| Compound | System | Theory | Remark | Result |
|---|---|---|---|---|
| isolated AlN(100) slab of 8 cation planes built from the B1 (Fm-3m) phase | 2×2 lateral supercell (A = 32 Å²), top and bottom surfaces each carrying 3 H2O | PBEsol on r2SCAN+rVV10 geometries | not checked against measurements; it may have no barrier to the lower form; only metastable | total energy referenced to the bulk P63mc wurtzite crystal and isolated H2O molecules (T = 0 K) 67.8 meV per cation |
| isolated ZnO(100) slab of 8 cation planes built from the B1 (Fm-3m) phase | 2×2 lateral supercell (A = 36 Å²), top and bottom surfaces each carrying 4 H2O | r2SCAN+rVV10 | not checked against measurements | total energy referenced to the bulk P63mc wurtzite crystal and isolated H2O molecules (T = 0 K) 69.6 meV per cation; energy of the parent crystal relative to bulk wurtzite (P63mc) 148.0 meV per cation |